DFT results

crystal; symmetry; theory; remark; formation enthalpy [eV per atom]; experiment
gallium(III) chloride; C2/m; PET-OMat-S+D3(BJ) (machine-learned potential); -; -1.37; GaCl3 (phase not stated): formation enthalpy = -524.7 kJ/mol (298 K)
AlGaIn2O6; P-6m2; WC; doubtful: it includes the strain energy of another functional's geometry; -2.07; -
SSe8; P1; MACE-MPA-0+D3(BJ) (machine-learned potential); doubtful: it relaxed to a cell whose proportions differ from the given one's by over 8%; 0.00; -
ClPPbTa; P3m1; PBE+D3(BJ); -; -0.59; -
Ga4S3Se3; P1; PBE+D4; doubtful: it includes the strain energy of another functional's geometry; -0.68; -
Al5GaN6; C2/m; PBEsol; -; -1.20; -
NbS2Se2W; Pm; LDA; doubtful: it includes the strain energy of another functional's geometry; -0.95; -
Sc3InAlN5; Imm2; PBEsol; -; -1.41; -
MoSn2; P6222; optB88-vdW; doubtful: it includes the strain energy of another functional's geometry; 0.24; -
Pb2ZrTiO6; Amm2; LDA; doubtful: it includes the strain energy of another functional's geometry; -2.61; -
Hf2Zr3SiCN3; Imm2; PBEsol; -; -1.32; -
HfS4Sn; C2/m; LDA; doubtful: it includes the strain energy of another functional's geometry; -1.03; -
violarite (FeNi2S4); Fd-3m; PBEsol; -; -0.49; -
BaHf2O6Sr; I-42m; PBE; doubtful: it includes the strain energy of another functional's geometry; -3.42; -
Na2NbO6Ta; R3; PBE; -; -2.58; -
Li2O6Si2Zn; P2; PBE; -; -2.40; -
AsI6P; R3; PBE+D3(BJ); -; -0.46; -
Fe2MnNi5Pt4; P4mm; WC; doubtful: it includes the strain energy of another functional's geometry; -0.17; -
Al5AsP4; I-4; MACE-MPA-0 (machine-learned potential); -; -0.61; -
Li4Zn4AsP3; P-43m; r²SCAN; -; -0.64; -
YScAl2N4; R-3m; PBE; doubtful: it includes the strain energy of another functional's geometry; -1.39; -
Al2InN4Sc; P2/m; SevenNet-0 (machine-learned potential); -; -0.95; -
Cd3Pb9S2Se4Te6; C2/m; r²SCAN; -; -0.56; -
Al3As4Ga; Cm; optB88-vdW; doubtful: it includes the strain energy of another functional's geometry; -0.49; -